| compound | case | method | remark | result |
|---|---|---|---|---|
| reaction [Ru(C2H3N3)(H2O)5]³⁺ + C2H3N3 ⇌ [Ru(C2H3N3)2(H2O)4]³⁺ + H2O in aqueous solution | ligand, in any protonation state: 1,2,4-triazole | LC-ωPBE-D3(BJ)/SMD//B3LYP-D4 with no outer waters | the same calculation in ωB97M-V/SMD missed its lab check; the method's mean absolute error on like measurements is 8.8 log units | common logarithm of the equilibrium binding constant at 25 °C 9.0 |
| the aqueous equilibrium [Ag(NH3)2]⁺ + NH3 ⇌ [Ag(NH3)3]⁺ | - | r2SCAN-D4/SMD//B3LYP-D4 with no outer waters | the same calculation in ωB97M-V/SMD missed its lab check; the method's mean absolute error on like measurements is 8.8 log units | common logarithm of the equilibrium binding constant at 25 °C -1.7 |
| [Bi(H2O)8]^3+ + SO4^2- = [Bi(SO4)(H2O)6]^+ + 2 H2O (aqueous) | ligand, in any protonation state: sulfate | PBE0-D3(BJ)/SMD//B3LYP-D4 with 12 explicit outer waters | the same calculation in ωB97M-V/SMD missed its lab check; the method's mean absolute error on like measurements is 2.2 log units | common logarithm of the equilibrium binding constant at 25 °C 8.3 |
| aqueous-phase complexation of [HfCl5(H2O)]⁻ with Cl⁻ yielding [HfCl6]²⁻ and H2O | - | PBE0-D3(BJ)/SMD//B3LYP-D4 with no outer waters | the same calculation in ωB97M-V/SMD missed its lab check; the method's mean absolute error on like measurements is 8.8 log units | common logarithm of the equilibrium binding constant at 25 °C 5.0 |
| the aqueous equilibrium [Cu(CN)3]²⁻ + CN⁻ ⇌ [Cu(CN)4]³⁻ | ligand, in any protonation state: cyanide | ωB97M-V/C-PCM//B3LYP-D4 with no outer waters | the same calculation in ωB97M-V/SMD missed its lab check | common logarithm of the equilibrium binding constant at 25 °C -2.6 |
| the aqueous equilibrium [Ru(H2O)6]³⁺ + C2H3N3 ⇌ [Ru(C2H3N3)(H2O)5]³⁺ + H2O | ligand, in any protonation state: 1,2,3-triazole | ωB97M-V/C-PCM//B3LYP-D4 with no outer waters | the same calculation in ωB97M-V/SMD missed its lab check | common logarithm of the equilibrium binding constant at 25 °C 12.6 |
| complex formation equilibrium C2H3N3 + [Zn(H2O)6]²⁺ ⇌ [Zn(C2H3N3)(H2O)5]²⁺ + H2O in aqueous medium | ligand, in any protonation state: 1,2,3-triazole | DLPNO-CCSD(T)/CBS//B3LYP-D4 plus ωB97M-V/SMD solvation with no outer waters | the same calculation in ωB97M-V/SMD missed its lab check; the method's mean absolute error on like measurements is 9.5 log units | common logarithm of the equilibrium binding constant at 25 °C 0.1 |
| substitution of H2O in [GaCl(H2O)5]²⁺ by Cl⁻ to give [GaCl2(H2O)4]⁺ in water | - | r2SCAN-D4/SMD//B3LYP-D4 with no outer waters | the same calculation in ωB97M-V/SMD missed its lab check; the method's mean absolute error on like measurements is 8.8 log units | common logarithm of the equilibrium binding constant at 25 °C 11.6 |
| reaction [Fe(H2O)6]³⁺ + F⁻ ⇌ [FeF(H2O)5]²⁺ + H2O in aqueous solution | - | ωB97M-V/C-PCM//B3LYP-D4 with no outer waters | the same calculation in ωB97M-V/SMD missed its lab check | common logarithm of the equilibrium binding constant at 25 °C 30.8 |
| aqueous-phase ligand substitution [Ca(H2O)9]²⁺ + C5H7O2⁻ → [Ca(C5H7O2)(H2O)5]⁺ + 4 H2O | ligand, in any protonation state: acetylacetonate | ωB97M-V/C-PCM//B3LYP-D4 with no outer waters | the same calculation in ωB97M-V/SMD missed its lab check | common logarithm of the equilibrium binding constant at 25 °C 14.5 |
| reaction [Co(H2O)6]³⁺ + F⁻ ⇌ [CoF(H2O)5]²⁺ + H2O in aqueous solution | - | DLPNO-CCSD(T)/CBS//B3LYP-D4 plus ωB97M-V/SMD solvation with no outer waters | the same calculation in ωB97M-V/SMD missed its lab check; the method's mean absolute error on like measurements is 9.5 log units | common logarithm of the equilibrium binding constant at 25 °C 25.4 |
| aqueous-phase ligand substitution [Pb(H2O)6]²⁺ + C2H2N3⁻ → [Pb(C2H2N3)(H2O)4]⁺ + 2 H2O | ligand, in any protonation state: 1,2,4-triazole | r2SCAN-D4/SMD//B3LYP-D4 with 12 explicit outer waters | the same calculation in ωB97M-V/SMD missed its lab check; the method's mean absolute error on like measurements is 1.9 log units | common logarithm of the equilibrium binding constant at 25 °C 3.2 |
| [In(H2O)6]^3+ + C7H3NO4^2- = [In(C7H3NO4)(H2O)4]^+ + 2 H2O (aqueous) | ligand, in any protonation state: dipicolinate | PBE0-D3(BJ)/SMD//B3LYP-D4 with no outer waters | the same calculation in ωB97M-V/SMD missed its lab check; the method's mean absolute error on like measurements is 8.8 log units | common logarithm of the equilibrium binding constant at 25 °C 28.3 |
| reaction [Au(NH3)3(H2O)]³⁺ + NH3 ⇌ [Au(NH3)4]³⁺ + H2O in aqueous solution | - | r2SCAN-D4/SMD//B3LYP-D4 with no outer waters | the same calculation in ωB97M-V/SMD missed its lab check; the method's mean absolute error on like measurements is 8.8 log units | common logarithm of the equilibrium binding constant at 25 °C 16.2 |
| [Ga(H2O)6]³⁺(aq) + HPO4²⁻(aq) ⇌ [Ga(H2PO4)(OH)(H2O)4]⁺(aq) + H2O | ligand, in any protonation state: phosphate | ωB97M-V/SMD//B3LYP-D4 with 12 explicit outer waters | this method missed its lab check; the method's mean absolute error on like measurements is 1.8 log units | common logarithm of the equilibrium binding constant at 25 °C 2.9; standard free energy of reaction (ΔG°_r, 25 °C) -16.5 kJ/mol |
| binding of the NO3⁻ anion to [Cu(H2O)6]²⁺ yielding [Cu(NO3)(H2O)5]⁺ + H2O in water | ligand, in any protonation state: nitrate | ωB97M-V/SMD//B3LYP-D4 with no outer waters | this method missed its lab check; the method's mean absolute error on like measurements is 8.1 log units | common logarithm of the equilibrium binding constant at 25 °C 2.1; standard free energy of reaction (ΔG°_r, 25 °C) -12.2 kJ/mol |
| the aqueous equilibrium [In(H2O)6]³⁺ + C3H5O3⁻ ⇌ [In(C3H5O3)(H2O)4]²⁺ + 2 H2O | ligand, in any protonation state: L-lactate | r2SCAN-D4/SMD//B3LYP-D4 with no outer waters | the same calculation in ωB97M-V/SMD missed its lab check; the method's mean absolute error on like measurements is 8.8 log units | common logarithm of the equilibrium binding constant at 25 °C 9.4 |
| the aqueous equilibrium [Ru(H2O)6]³⁺ + H2P2O7²⁻ ⇌ [Ru(H2P2O7)(H2O)5]⁺ + H2O | ligand, in any protonation state: pyrophosphate | ωB97M-V/SMD//B3LYP-D4 with no outer waters | this method missed its lab check; the method's mean absolute error on like measurements is 8.1 log units | common logarithm of the equilibrium binding constant at 25 °C 20.0; standard free energy of reaction (ΔG°_r, 25 °C) -114.3 kJ/mol |
| complex formation equilibrium C2H3N + [Cu(H2O)6]²⁺ ⇌ [Cu(C2H3N)(H2O)5]²⁺ + H2O in aqueous medium | ligand, in any protonation state: acetonitrile | r2SCAN-D4/SMD//B3LYP-D4 with no outer waters | the same calculation in ωB97M-V/SMD missed its lab check; the method's mean absolute error on like measurements is 8.8 log units | common logarithm of the equilibrium binding constant at 25 °C 0.6 |
| reaction [Al(H2O)6]³⁺ + C6H15NO3 ⇌ [Al(C6H16NO3)(OH)(H2O)4]³⁺ + H2O in aqueous solution | ligand, in any protonation state: triethanolamine | r2SCAN-D4/SMD//B3LYP-D4 with no outer waters | the same calculation in ωB97M-V/SMD missed its lab check; the method's mean absolute error on like measurements is 8.8 log units | common logarithm of the equilibrium binding constant at 25 °C 12.9 |
| aqueous equilibrium [Cd(H2O)7]²⁺ + C2H4O7P2⁴⁻ ⇌ [Cd(C2H4O7P2)(H2O)4]²⁻ + 3 H2O | ligand, in any protonation state: 1-hydroxyethane-1,1-diphosphonate | PBE0-D3(BJ)/SMD//B3LYP-D4 with 12 explicit outer waters | the same calculation in ωB97M-V/SMD missed its lab check; the method's mean absolute error on like measurements is 2.2 log units | common logarithm of the equilibrium binding constant at 25 °C 15.8 |
| formation of the neutral complex [Ni(CO3)(H2O)4] from [Ni(H2O)6]²⁺ and CO3²⁻ with release of 2 H2O in aqueous solution | ligand, in any protonation state: carbonate | ωB97M-V/C-PCM//B3LYP-D4 with no outer waters | the same calculation in ωB97M-V/SMD missed its lab check | common logarithm of the equilibrium binding constant at 25 °C 26.6 |
| reaction [Co(H2O)6]³⁺ + C2H3N3 ⇌ [Co(C2H3N3)(H2O)5]³⁺ + H2O in aqueous solution | ligand, in any protonation state: 1,2,4-triazole | DLPNO-CCSD(T)/CBS//B3LYP-D4 plus ωB97M-V/SMD solvation with no outer waters | the same calculation in ωB97M-V/SMD missed its lab check; the method's mean absolute error on like measurements is 9.5 log units | common logarithm of the equilibrium binding constant at 25 °C 8.3 |
| complex formation equilibrium C6H5N3 + [Cu(H2O)6]²⁺ ⇌ [Cu(C6H5N3)(H2O)5]²⁺ + H2O in aqueous medium | ligand, in any protonation state: benzotriazole | PBE0-D3(BJ)/SMD//B3LYP-D4 with 12 explicit outer waters | the same calculation in ωB97M-V/SMD missed its lab check; the method's mean absolute error on like measurements is 2.2 log units | common logarithm of the equilibrium binding constant at 25 °C 2.1 |
| the aqueous equilibrium [Co(H2O)6]³⁺ + C6H4N3⁻ ⇌ [Co(C6H4N3)(H2O)5]²⁺ + H2O | ligand, in any protonation state: benzotriazole | PBE0-D3(BJ)/SMD//B3LYP-D4 with no outer waters | the same calculation in ωB97M-V/SMD missed its lab check; the method's mean absolute error on like measurements is 8.8 log units; a ligand is largely a radical, so the oxidation state is only formal | common logarithm of the equilibrium binding constant at 25 °C 29.2 |
| the aqueous equilibrium [Ru(H2O)6]³⁺ + P2O7⁴⁻ ⇌ [Ru(P2O7)(H2O)4]⁻ + 2 H2O | ligand, in any protonation state: pyrophosphate | PBE0-D3(BJ)/SMD//B3LYP-D4 with no outer waters | the same calculation in ωB97M-V/SMD missed its lab check; the method's mean absolute error on like measurements is 8.8 log units | common logarithm of the equilibrium binding constant at 25 °C 51.3 |
| the aqueous equilibrium [Cr(H2O)6]³⁺ + C5H7O2⁻ ⇌ [Cr(C5H7O2)(H2O)4]²⁺ + 2 H2O | ligand, in any protonation state: acetylacetonate | ωB97M-V/SMD//B3LYP-D4 with no outer waters | this method missed its lab check; the method's mean absolute error on like measurements is 8.1 log units | common logarithm of the equilibrium binding constant at 25 °C 27.1; standard free energy of reaction (ΔG°_r, 25 °C) -154.9 kJ/mol |
| aqueous-phase complexation of [InCl4(H2O)2]⁻ with Cl⁻ yielding [InCl5(H2O)]²⁻ and H2O | - | DLPNO-CCSD(T)/CBS//B3LYP-D4 plus ωB97M-V/SMD solvation with no outer waters | the same calculation in ωB97M-V/SMD missed its lab check; the method's mean absolute error on like measurements is 9.5 log units | common logarithm of the equilibrium binding constant at 25 °C 2.7 |
| aqueous-phase ligand exchange [Bi(HO2)2(H2O)4]⁺ + HO2⁻ → [Bi(HO2)2(H2O2)(OH)(H2O)] + 2 H2O | ligand, in any protonation state: peroxide | ωB97M-V/SMD//B3LYP-D4 with 12 explicit outer waters | this method missed its lab check; the method's mean absolute error on like measurements is 1.8 log units | common logarithm of the equilibrium binding constant at 25 °C 7.7; standard free energy of reaction (ΔG°_r, 25 °C) -44.1 kJ/mol |
| formation of the neutral complex [Ca(HPO4)(H2O)7] from [Ca(H2O)9]²⁺ and HPO4²⁻ with release of 2 H2O in aqueous solution | ligand, in any protonation state: phosphate | r2SCAN-D4/SMD//B3LYP-D4 with no outer waters | the same calculation in ωB97M-V/SMD missed its lab check; the method's mean absolute error on like measurements is 8.8 log units | common logarithm of the equilibrium binding constant at 25 °C 13.0 |
| reaction [Ru(H2O)6]³⁺ + C6H5N3 ⇌ [Ru(C6H5N3)(H2O)5]³⁺ + H2O in aqueous solution | ligand, in any protonation state: benzotriazole | PBE0-D3(BJ)/SMD//B3LYP-D4 with no outer waters | the same calculation in ωB97M-V/SMD missed its lab check; the method's mean absolute error on like measurements is 8.8 log units | common logarithm of the equilibrium binding constant at 25 °C 8.3 |
| aqueous equilibrium [Al(H2O)6]³⁺ + P2O7⁴⁻ ⇌ [Al(HP2O7)(OH)(H2O)3]⁻ + 2 H2O | ligand, in any protonation state: pyrophosphate | LC-ωPBE-D3(BJ)/SMD//B3LYP-D4 with no outer waters | the same calculation in ωB97M-V/SMD missed its lab check; the method's mean absolute error on like measurements is 8.8 log units | common logarithm of the equilibrium binding constant at 25 °C 47.2 |